* ordered MoZrSe<sub>1.5</sub>Te<sub>2.5</sub>, isolated sheet: DFT (PBE) (remark: doubtful) WF 4.5 eV
* HfTiTe6, sheet: DFT (PBE) (remark: doubtful) WF 4.8 eV
* NbWS4, sheet: DFT (PBEsol) WF 6.0 eV
* ordered SnS<sub>1.25</sub>Te<sub>0.5</sub>Se<sub>0.25</sub>, isolated sheet: DFT (PBEsol) (remark: doubtful) WF 5.2 eV
* HfTaSe<sub>2</sub>Te<sub>2</sub>, isolated sheet, uniaxial strain of +4% parallel to the shortest primitive vector, no Poisson relaxation: DFT (PBEsol) (remark: doubtful) WF 4.5 eV
* WMoReS6, sheet, -1.2% uniaxial strain in its plane, at right angles to a shortest lattice vector: DFT (PBEsol) WF 4.1 eV
* ordered InSbSe<sub>1.5</sub>Te<sub>1.5</sub>, isolated sheet: DFT (PBEsol) (remark: doubtful) WF 5.4 eV
* ZrSnSe4, sheet, -1.5% biaxial strain in its plane: r2SCAN meta-GGA WF 6.0 eV
* AsNbSe4, sheet: RPBE+SOC (remark: doubtful) WF 5.1 eV
* NbS<sub>2</sub>, isolated sheet: RPBE WF 6.0 eV
* WSe<sub>2</sub>, isolated sheet, -1.2% equibiaxial in-plane strain: DFT (PBE) WF 4.9 eV
* ordered Hf<sub>0.5</sub>Ti<sub>0.5</sub>Se<sub>2</sub>, isolated sheet, uniaxial strain of +4% parallel to the shortest primitive vector, no Poisson relaxation: DFT-LDA WF 5.6 eV
* PdTaNbSe<sub>6</sub>, isolated sheet: DFT (PBE) WF 5.1 eV
* Hf<sub>2</sub>ZrTaSe<sub>8</sub>, isolated sheet, uniaxial strain of +0.5% in the sheet plane, transverse to the shortest primitive vector: WC WF 5.1 eV
* InAsS<sub>4</sub>, isolated sheet, +1% equibiaxial in-plane strain: revPBE WF 6.1 eV
* FeCrO<sub>4</sub>, isolated sheet, uniaxial strain of -3% in the sheet plane, transverse to the shortest primitive vector: DFT (PBEsol) WF 7.0 eV
* TiOCl, isolated sheet: DFT (PBEsol) WF 5.2 eV
* HfSnS<sub>2</sub>Te<sub>2</sub>, isolated sheet, uniaxial strain of +3% in the sheet plane, transverse to the shortest primitive vector: RPBE (remark: doubtful) WF 5.3 eV
* ordered Zr<sub>0.5</sub>Ti<sub>0.5</sub>PBr, isolated sheet: DFT (PBE) WF 5.1 eV
* VTeSe, isolated sheet, at the lattice parameters of NbTeSe: DFT (PBE) (remark: doubtful) WF 5.0 eV
* TaSn<sub>3</sub>Se<sub>8</sub>, isolated sheet, +3% equibiaxial in-plane strain: r²SCAN+rVV10 WF 5.9 eV
* SnSeTe, isolated sheet: DFT (PBE) (remark: doubtful) WF 5.3 eV
* TaWS4, sheet, +1.5% uniaxial strain along a shortest lattice vector: PW91 WF 5.9 eV
* NbMoS4, sheet: DFT (PBE) WF 6.0 eV
* TiSnSe4, sheet, -0.75% biaxial strain in its plane: DFT-LDA WF 5.7 eV
* WSeTe, isolated sheet, +1.5% uniaxial strain along the shortest lattice vector: vdW-DF2 WF 5.1 eV
* TaMoS<sub>4</sub>, isolated sheet, +4.5% equibiaxial in-plane strain: DFT (PBEsol) WF 6.1 eV
* ordered SnSSe<sub>0.5</sub>Te<sub>0.5</sub>, isolated sheet: HSE06 hybrid DFT (remark: doubtful: the cells may differ in a second way, such as a distortion that only some of them made, so their differences needn't come from the stated change) WF 5.2 eV
* NbSe<sub>2</sub>, isolated sheet: DFT (PBE) WF 4.9 eV
* CrTaS<sub>4</sub>, isolated sheet: DFT (PBEsol) (remark: not the ground state) WF 5.6 eV
* ordered W<sub>0.5</sub>Mo<sub>0.5</sub>S<sub>2</sub>, isolated sheet: WC (remark: doubtful) WF 5.7 eV
* ordered Hf<sub>0.5</sub>Zr<sub>0.5</sub>BiBr, isolated sheet: DFT-LDA WF 4.5 eV